- In12Ga3Si2N13 (P1), close pair: r2SCAN meta-GGA shortest distance between the two Si atoms 2.443 Å
- Ga5SiP2As3Sb (P1), close pair: r2SCAN meta-GGA shortest distance between the two Si atoms 3.816 Å